Simulation summary

With r2SCAN+U, we obtain for the chromium titanium oxide Cr₂Ti₆O₁₅ [P1̄] a formation energy of -3.08 eV/atom.
Calculations on SrSiTeO₆ [P312] with DFT (r2SCAN) yield a main component Vzz of the EFG tensor at Sr of -7.25 ×10²¹ V/m², a strontium electric field gradient (EFG) asymmetry parameter of 0.00, a modulus of the strontium nuclear quadrupole coupling e²Qq/h of 53.5 MHz, a Sr NQR frequency ν_NQR (highest line) of 8.92 MHz, a main component Vzz of the EFG tensor at Si of 0.146 ×10²¹ V/m² and a silicon electric field gradient (EFG) asymmetry parameter of 0.00.